Ag6TeO6 (silver orthotellurate) in #148; r²SCAN + SOC (remark: The undoped crystal's own electrons and holes change the coefficient by 10 μV/K or more up to 10¹⁹ per cm³ at 600 K and up to 10²⁰ at 900 K, and the second set's often at heavier doping and lower temperature too. Those values, of which some even have their sign reversed, hang on the gap, and on giving electrons and holes the same relaxation time. r2SCAN usually makes a gap too narrow. HSE06 gives these bands a gap of 1.20 eV); thermoelectric power of the undoped crystal parallel to the a axis at 300 K: -310 μV K⁻¹; thermoelectric power of the undoped crystal parallel to the a axis at 600 K: -180 μV K⁻¹; thermoelectric power of the undoped crystal parallel to the a axis at 900 K: -147 μV K⁻¹; intrinsic c-axis thermopower at 300 K: -336 μV K⁻¹; intrinsic c-axis thermopower at 600 K: -220 μV K⁻¹; intrinsic c-axis thermopower at 900 K: -184 μV K⁻¹
NaAlGe in #129; HSE06 + SOC; thermoelectric power of the undoped crystal parallel to the a axis at 300 K: 30 μV K⁻¹; thermoelectric power of the undoped crystal parallel to the a axis at 600 K: 49 μV K⁻¹; thermoelectric power of the undoped crystal parallel to the a axis at 900 K: 52 μV K⁻¹; intrinsic c-axis thermopower at 300 K: 64 μV K⁻¹; intrinsic c-axis thermopower at 600 K: 94 μV K⁻¹; intrinsic c-axis thermopower at 900 K: 83 μV K⁻¹
BaRh2Si9 in C2/c; HSE06 + SOC; S (undoped, third-best conducting axis, 300 K): 129 μV K⁻¹; S (undoped, third-best conducting axis, 600 K): -5 μV K⁻¹; S (undoped, third-best conducting axis, 900 K): -37 μV K⁻¹
α-calcium digermanide; r²SCAN + SOC (remark: The undoped crystal's own electrons and holes change the coefficient by 10 μV/K or more up to 10²⁰ per cm³ at 300 K, up to 10²⁰ at 600 K and up to 10²⁰ at 900 K, and the second set's often at heavier doping and lower temperature too. Those values, of which some even have their sign reversed, hang on the overlap, and on giving electrons and holes the same relaxation time. r2SCAN can close a real gap. HSE06 gives these bands no gap); thermopower S (undoped, T = 300 K): -42 μV K⁻¹; thermopower S (undoped, T = 600 K): -67 μV K⁻¹; thermopower S (undoped, T = 900 K): -78 μV K⁻¹